Computed values

formula	system	method	remark	result
amorphous InGaZnO_x (In/Ga/Zn molar ratio 2/3/1)	O atom (bonded to 2 In and 1 Ga; 3.97 Å from the defect) at an O vacancy (charge 0; the missing O was bonded to 2 In and 2 Ga; nearest metals In at 1.9 Å, Ga at 1.9 Å, Ga at 2.4 Å, In at 2.4 Å and In at 3.6 Å)	HSE06 on r²SCAN geometries	such values missed their lab check; a learned potential made the glass	NQCC C_Q for ¹⁷O 4.06 MHz
amorphous indium zinc oxide with an atomic In:Zn ratio of 5:1	O atom (bonded to 3 In at 2.02 to 2.04 Å), no defects, quench #7	HSE06 on r²SCAN geometries	such values missed their lab check; a learned potential made the glass	NQCC C_Q for ¹⁷O 6.06 MHz
amorphous gallium zinc oxide with an atomic Ga:Zn ratio of 2:1	O atom (bonded to 2 Ga and 1 Zn; to 3 Ga without the defect; 3.07 Å from the defect) at interstitial H (charge +1; as a hydroxyl; nearest metals Ga at 2.2 Å, Ga at 2.4 Å, Ga at 2.6 Å, Ga at 3.1 Å and Zn at 3.3 Å)	HSE06 on r²SCAN geometries	such values missed their lab check; a learned potential made the glass	NQCC C_Q for ¹⁷O -4.95 MHz
amorphous Ga-Zn oxide (Ga:Zn = 1:1)	O atom (bonded to 1 Ga and 3 Zn; 3.76 Å from the defect) at interstitial H (charge -1; as H on metal; nearest metals Zn at 1.7 Å, Zn at 1.7 Å, Ga at 3.1 Å, Ga at 3.2 Å and Ga at 3.4 Å)	r2SCAN	such values missed their lab check; a learned potential made the glass; usually not the lowest form at this charge	NQCC C_Q for ¹⁷O -2.56 MHz; η (EFG) 0.65
amorphous indium zinc oxide with an atomic In:Zn ratio of 2:1	O atom (bonded to 2 In and 2 Zn at 1.94 to 2.24 Å) (the lower in coupling of 2 such), no defects, quench #7	r2SCAN	such values missed their lab check; a learned potential made the glass	NQCC C_Q for ¹⁷O -2.36 MHz; η (EFG) 0.86
amorphous gallium zinc oxide with an atomic Ga:Zn ratio of 5:1	O atom (bonded to 3 Ga; 3.73 Å from the defect) at interstitial H (charge -1; as a hydroxyl; nearest metals Zn at 2.2 Å, Ga at 2.6 Å, Ga at 2.7 Å, Ga at 2.8 Å and Ga at 2.9 Å)	HSE06 on r²SCAN geometries	such values missed their lab check; a learned potential made the glass; metals trap two of the electrons; includes a lasting rearrangement of the glass	NQCC C_Q for ¹⁷O 6.29 MHz
amorphous InGaZnO_x (In/Ga/Zn molar ratio 3/2/1)	O atom (bonded to 2 In and 1 Ga; 2.70 Å from the defect) at interstitial H (charge -1; as H on metal; nearest metals In at 1.8 Å, In at 1.9 Å, In at 2.7 Å, In at 3.0 Å and Zn at 3.2 Å)	r2SCAN	such values missed their lab check; a learned potential made the glass; usually not the lowest form at this charge	NQCC C_Q for ¹⁷O 4.59 MHz; η (EFG) 0.33
amorphous indium gallium oxide with an atomic In:Ga ratio of 2:1	O atom (bonded to 2 In and 1 Ga at 1.79 to 2.13 Å), no defects, quench #3	r2SCAN	such values missed their lab check; a learned potential made the glass	NQCC C_Q for ¹⁷O 5.09 MHz; η (EFG) 0.74
amorphous InGaZnO_x (In/Ga/Zn molar ratio 4/1/1)	O atom (bonded to 3 In and 1 Zn; 2.86 Å from the defect) at an O vacancy (charge 0; the missing O was bonded to 4 In; nearest metals In at 1.9 Å, In at 2.2 Å, In at 2.3 Å, In at 2.7 Å and In at 3.9 Å)	r2SCAN	such values missed their lab check; a learned potential made the glass	NQCC C_Q for ¹⁷O 2.75 MHz; η (EFG) 0.16
InGaZnO₄ (amorphous, quench rate = 3 K/ps)	O atom (bonded to 2 Ga and 1 Zn; 2.90 Å from the defect) at an O vacancy (charge +2; the missing O was bonded to 1 Ga and 2 Zn; nearest metals Zn at 2.2 Å, Ga at 2.7 Å, Zn at 2.8 Å, Zn at 3.0 Å and Ga at 3.5 Å)	r2SCAN	such values missed their lab check; a learned potential made the glass; includes a lasting rearrangement of the glass	NQCC C_Q for ¹⁷O 4.90 MHz; η (EFG) 0.55
amorphous InGaZnO_x (In/Ga/Zn molar ratio 1/4/1)	O atom (bonded to 2 In and 1 Ga; 3.76 Å from the defect) at an O vacancy (charge +2; the missing O was bonded to 2 Ga and 1 Zn; nearest metals Ga at 1.9 Å, Zn at 2.1 Å, Ga at 2.6 Å, Ga at 3.4 Å and Ga at 3.4 Å)	LAK on r²SCAN geometries	such values missed their lab check; a learned potential made the glass; includes a lasting rearrangement of the glass	NQCC C_Q for ¹⁷O 4.74 MHz
amorphous indium gallium oxide with an atomic In:Ga ratio of 1:5	O atom (bonded to 3 Ga; 3.80 Å from the defect) at an O vacancy (charge 0; the missing O was bonded to 3 Ga; nearest metals Ga at 1.5 Å, Ga at 1.7 Å, Ga at 1.9 Å, Ga at 3.6 Å and Ga at 3.6 Å)	LAK on r²SCAN geometries	such values missed their lab check; a learned potential made the glass	NQCC C_Q for ¹⁷O 4.80 MHz